Simulation summary

DFT (LDA) predicts that a bilayer of WSiGeN4 (N-Si-N-W-N-Ge-N from the bottom) on WSiGeN4 (N-Ge-N-W-N-Si-N from the bottom) in AbBcBbA AcCbCcA stacking (sites lettered from the bottom, anions in capitals) (remark: not checked against measurements) has an energy relative to AbBcBbA BaAcAaB stacking of 74.95 meV per unit cell and an interlayer spacing between the facing atomic planes of 3.635 Å.
rev-vdW-DF2 predicts that a bilayer of MoSSe (Se-Mo-S from the bottom) on MoSSe (S-Mo-Se from the bottom) midway between AbA BcB and AbA CaC stacking (under a vertical pressure of 4 GPa, sites lettered from the bottom, anions in capitals) (remark: not checked against measurements; sensitive to the choice of valence shells) has an energy (enthalpy) relative to AbA BcB stacking of 39.47 meV per unit cell and an interlayer spacing between the facing atomic planes of 2.973 Å.
PBEsol on HSE06 geometries predicts that the boron-oxygen pair (B(Si)–O(N)) in Si₂N₂O [Cmc2₁] (charge +1, spin 1/2, about C1 symmetry) has a net spin on all the B atoms of 0.00 electrons, a net spin on all the N atoms of 0.87 electrons, a net spin on all the O atoms of 0.14 electrons and a net spin on all the Si atoms of -0.01 electrons.
r2SCAN+rVV10 predicts that tetragonal (P42/nmc) HfO2 with Sc on 6.25% of the cation sites and compensating vacancies on 1.56% of the O sites (clamped to the polar phase's (111) plane at +2% biaxial strain, in its own lowest orientation, one quasi-random Hf30Sc2O63 cell) (remark: the tetragonal cell is distorted, and is tetragonal only on average) has a mean Bader charge of Sc of 2.12 e.
DFT-HSE06 predicts that the calcium-hydrogen pair (Ca(Al)–Hᵢ) in α-Al₂O₃ [R3̄c] (in its lowest form at each charge) (remark: the supercell may bias an open shell's anisotropy; not checked against measurements) has a transition level above the valence band top at a hydrostatic volume change of -1.5% (+2/+1) of 0.226 eV, a transition level above the valence band top at a hydrostatic volume change of +1.5% (+2/+1) of 0.346 eV, a transition level above the valence band top at -2% biaxial strain in the (001) plane (+2/+1) of 0.275 eV, a transition level above the valence band top at +2% biaxial strain in the (001) plane (+2/+1) of 0.132 eV, a transition level above the valence band top at -1% strain under uniaxial stress along [100] in the most favourable orientation (+2/+1) of 0.298 eV and a transition level above the valence band top at +1% strain under uniaxial stress along [100] in the most favourable orientation (+2/+1) of 0.257 eV.
HSE06-D3(BJ)//r2SCAN+rVV10 predicts that the reaction O-H* + Ta(NMe2)5 → O-Ta(NMe2)4* + HNMe2 (first ligand exchange) on hydroxylated monoclinic HfO2(-111), with 2.3 terminal OH, 2.3 bridging OH and 2.3 H2O per nm² (1.31 nm² cell) (remark: r2SCAN+rVV10 missed its lab check on barriers; the path ends above the lowest product, and the step's own rise may be far lower) has an overall barrier (largest rise from any state to a later one, desorption included) of 0.58 eV.
DFT-r2SCAN gives a Ga dangling bond (backed by three N) with added OH near the interface of HfO2 on GaN(0001) (0.7 Å into the GaN from interface 1, the Ga face, (0001), of GaN against HfO2) (remark: one site in one model; the site was built around H, so may be tight; a lower structure may be missing; the passivant also bonds to other atoms; its depth differs with its charge; not checked against measurements) a passivation reaction energy (negative if exothermic) exchanging atoms with O2 molecules and H2 molecules (Fermi level at mid-gap of GaN) of -3.48 eV and a passivation reaction energy (negative if exothermic) from H2O, releasing 1/2 H2 (Fermi level at mid-gap of GaN) of -1.00 eV.
B2GP-PLYP-D3(BJ)//ωB97X-D3(BJ) gives the gas-phase dissociative ionization e⁻ + Zr(NMe2)3 → Zr(NMe2)2 + NMe2⁺ (rearranged) + 2 e⁻ (remark: not checked against measurements; a ground state's spin is unsure) a thermochemical threshold energy at 0 K of 9.74 eV.
one-shot HSE06 on r2SCAN+rVV10 orbitals and geometries predicts that a free-standing (001) film of 6 cation layers cut from α-PbO2-type (Pbcn) GeO2 (indexed on a 4.3 × 5.3 × 4.8 Å cell, 2×1 cell, with 5 H2O taken up on each face per 46 Å² cell) (remark: not checked against measurements; some molecules are loosely bound and turn easily; sensitive to the arrangement of H; the k-mesh can miss a band edge) has an electron affinity (from the bulk band edge, mean of both faces) of 4.23 eV.
DFT-r2SCAN gives an In atom (bonded to 6 O; 3.89 Å from the defect) at interstitial H (charge -1; as a hydroxyl; nearest metals Ga at 2.5 Å, In at 2.7 Å, In at 2.9 Å, In at 2.9 Å and In at 2.9 Å) in non-crystalline In–Ga–Zn oxide with [In]:[Ga]:[Zn] = 10:1:1 (remark: such values missed their lab check, which had only other elements; a learned potential made the glass; metals trap two of the electrons, and in HSE06 such forms are almost never as stable as charge +1) a quadrupole coupling C_Q of ¹¹⁵In of -152 MHz and a field-gradient asymmetry η of 0.78.
rev-vdW-DF2 gives the reaction tmm* → CH2C(CH)CH2* + H* on Hf/N-terminated HfN(100) (tmm: trimethylenemethane) (remark: not checked against measurements) a reaction energy (each species adsorbed separately) of 0.86 eV.
HSE06 ΔSCF on r2SCAN+rVV10 geometries gives a surface O atom (bonded to Si, and to B of the adsorbate; 0.3 Å below the adsorbate-free surface's top heavy atom) beside the adsorbed product of the step O-H* + BBr3 → O-BBr2* + HBr on hydroxylated α-cristobalite SiO₂(101) (single silanols, 4.9 OH/nm²) (coverage 0.61 per nm²) (remark: its lab check passed, but had no case like this; the product may have lower forms) a core-level O 1s binding energy (from the vacuum level of the adsorbate-free surface, calibrated to one measured line) of 538.61 eV and a core-level O 1s binding-energy shift (relative to the substrate's own line) of 0.66 eV.
DFT-r2SCAN gives a V_N–2F complex near the interface of Si₃N₄ on the polar Al₀.₂₅Ga₀.₇₅N faces (1.4 Å into the Al0.25Ga0.75N from interface 1, the metal face, (0001), of Al0.25Ga0.75N against Si3N4) (remark: one site in one model; the same calculation in HSE06 missed its lab check) a transition level above valence band of Al0.25Ga0.75N (+1/-1) of 2.52 eV.
harmonic transition-state theory on optB88-vdW//rev-vdW-DF2 gives the IrF₆* + B* → IrF₅* + BF* step on the (100) surface of Ir (remark: the same calculation in rev-vdW-DF2 missed its lab check on barriers) a log10 of the forward rate constant in s⁻¹ (200 °C, per site at unit coverages) of 5.2, a log10 of the forward rate constant in s⁻¹ (300 °C, per site at unit coverages) of 6.4, a log10 of the forward rate constant in s⁻¹ (400 °C, per site at unit coverages) of 7.2 and a log10 of the backward rate constant in s⁻¹ (300 °C, per site at unit coverages) of -16.4.
HSE06-D3//r2SCAN+rVV10 gives SiH3(NMe2) adsorbed on GaAs(110), with one OH on each top Ga and one H on each top As (coverage 0.74 per nm², intact) (remark: not checked against measurements; the surface is metastable, as it has a lower form; a bond of the surface opens) an adsorption energy (negative if bound) of -0.72 eV.
DFT-r2SCAN predicts that an O atom (bonded to 4 In; 3.20 Å from the defect) at an O vacancy holding two H (charge +2; as one H on metal and a hydroxyl; the missing O was bonded to 4 In; nearest metals In at 2.1 Å, In at 2.1 Å, In at 2.4 Å, In at 2.6 Å and In at 3.5 Å) in amorphous In2O3 (remark: such values missed their lab check; a learned potential made the glass) has a quadrupole coupling C_Q of ¹⁷O of -2.46 MHz and a field-gradient asymmetry η of 0.68.
dielectric-dependent range-separated hybrid r2SCAN gives an adatom of In on free-standing monolayer 1T-ZrS2 a most stable charge with Fermi level in mid gap of 1 e, a highest stable charge of 1 e and a lowest stable charge of -1 e.
r2SCAN-D4/SMD//B3LYP-D4 with no outer waters gives the aqueous conversion of [Au(C3H3O4)(H2O)3]²⁺ (square planar, singlet, ligand bound by 1 carboxyl O, protonated at carboxyl O) to [Au(C3H4O4)(OH)(H2O)]²⁺ (square planar, singlet, ligand bound by 2 carboxyl O, protonated at carboxyl O ×2) (balanced by liquid water; ligand, in any protonation state: malonate) (remark: not checked against measurements) a standard Gibbs energy change at 25 °C of 10.1 kJ/mol.
RPBE predicts that Ti diffusion along the Σ11 (332)[1-10] symmetric tilt grain boundary in bcc Mo (remark: the same calculation in r2SCAN missed its lab check) has an energy of the substitutional Ti above the most stable state of Ti there of 0.00 eV, an energy of the pair of substitutional Ti and a vacancy on Mo sites above the most stable state of Ti there of 1.56 eV and an energy of the Ti interstitial or interstitialcy above the most stable state of Ti there of 2.04 eV.
RPBE//r2SCAN+rVV10 gives the reaction O-H* + SnCl4 → O-SnCl3* + HCl (first ligand exchange) on amorphous InGaZnO₄ with a surface OH density of 6.9 nm⁻² (1.16 nm² cell) (remark: r2SCAN+rVV10 missed its lab check on barriers; a higher saddle may lie on the way; no saddle was found; one patch of a glass that a learned potential made; other bonds change too) an activation barrier (from the adsorbed state) of 0.62 eV.
DFT-r2SCAN gives a regular Si-Si bond with added H and NH2 near the interface of nitrided SiO2 on Si(001) (1.2 Å into the Si from interface 1) (remark: one site in one model; shallow levels aren't counted; a lower structure may be missing) a stable charge across the gap of Si of 0.00 e.
LAK on r2SCAN geometries predicts that an O atom (bonded to 2 In and 1 Ga; 2.95 Å from the defect) at interstitial H (charge -1; as H on metal; nearest metals Zn at 1.8 Å, In at 1.8 Å, Zn at 3.2 Å, Ga at 3.4 Å and Ga at 3.7 Å) in non-crystalline In–Ga–Zn oxide with [In]:[Ga]:[Zn] = 4:1:1 (remark: such values missed their lab check; a learned potential made the glass; usually not the lowest form at this charge; includes a lasting rearrangement of the glass; the sign means little, as η is near 1) has a quadrupole coupling C_Q of ¹⁷O of 3.32 MHz.
optB88-vdW//rev-vdW-DF2 predicts that the reaction Ti(N(CH3)2)4* + H* → Ti(N(CH3)2)3* + HN(CH3)2* on Si/Ti-terminated C54-TiSi2(131) (axes a < b < c) (remark: the same calculation in rev-vdW-DF2 missed its lab check; only an estimate, as no saddle converged) has an activation barrier from the separately adsorbed reactants of 0.81 eV.
LAK on r2SCAN geometries gives InAs (F-43m) with 6.25% of the In atoms replaced by Ca (1.1×10²¹ cm⁻³) (periodic array of neutral dopants, at the undoped r2SCAN+rVV10 lattice, no spin-orbit coupling) (remark: not checked against measurements) a Fermi level below the valence band edge of 0.215 eV and a Fermi level below the conduction band edge of 1.018 eV.